First-principles data

a free-standing (0001) film of 6 cation layers cut from hexagonal (P-3m1) La2O3, indexed on a 3.9 × 3.9 × 6.1 Å cell, 2×2 cell, bare, doped with 1 Hf for La and 1 N for O per 53 Å² cell, dopants in the middle layers / r2SCAN+rVV10 (remark: not checked against measurements) / shortest Hf–N distance: 1.99 Å / mean change of the bond vectors well away from the dopants: 0.07 Å